Within r²SCAN, LiNbF6 (space group P42/m) is found to have a net magnetic moment μ of 0.0 μ_B/atom.
Within r²SCAN, orthorhombic thorium oxide difluoride (space group Pnma) is found to have a net magnetic moment μ of 0.0 μ_B/atom.
YTa2Ni9 (space group R-3m) was studied in r²SCAN, where its net magnetic moment μ equals 0.0 μ_B/atom.
rhombohedral As$_{3}$Cd$_{4}$Rb (space group R$\bar{3}$m) was studied in r²SCAN, where its net magnetic moment μ equals 0.0 μ_B/atom.
monoclinic I$_{3}$OP (space group C2/m) was studied in rev-vdW-DF2, where its net magnetic moment μ equals 0.0 μ_B/atom.
rhombohedral BaBe$_{2}$O$_{5}$Ti (space group R3m) was studied in r²SCAN, where its net magnetic moment μ equals 0.0 μ_B/atom.
ZnCoSeS (space group I212121) was studied in r²SCAN, where its net magnetic moment μ equals 0.0 μ_B/atom.
Within r²SCAN, triclinic B$_{2}$BiO$_{6}$Sb (space group P1) is found to have a net magnetic moment μ of 0.0 μ_B/atom.
rhombohedral S$_{2}$SmTl (space group R$\bar{3}$m) was studied in r2SCAN+rVV10 (remark: 4f moments left out), where its net magnetic moment μ equals 0.0 μ_B/atom.
Within r2SCAN+U, orthorhombic dilithium iron tetrachloride (space group Imma) is found to have a net magnetic moment μ of 0.0 μ_B/atom.
Within PBE, KFeVO4 (space group I-4) is found to have a net magnetic moment μ of 0.6 μ_B/atom.
Within r2SCAN+U, triclinic F$_{5}$Ni$_{2}$ (space group P$\bar{1}$) is found to have a net magnetic moment μ of 0.4 μ_B/atom.